First-principles data

ωB97X-D3(BJ) predicts that the gas-phase abstraction ReCl5 + SiH3 → ReCl4 + SiH3Cl has a Hirshfeld charge on the Re in the first product of 0.44 e, a Si-Cl distance (new bond in the second product) of 2.05 Å, a Si-Cl Mayer bond order (new bond in the second product) of 1.13 and a Hirshfeld charge on the Si in the second product of 0.34 e.